1. Ga6N5P (P3m1, No. 156): PET-OMAD-S (machine-learned potential) volume 12.6 Å³ per atom
2. Sm4Co4Al3Sn (P63mc, No. 186): GGA-PBE lattice constant a 8.759 Å, lattice constant c 7.107 Å
3. WSi2 (P6422), on the lattice of CrSi2: r²SCAN lowest optical phonon at the zone centre (negative if imaginary) 174.1 cm⁻¹
4. CoPt2NiSi4 (Pm, No. 6): vdW-DF-C09 density of states within about 0.2 eV of the Fermi level 0.259 states/eV per atom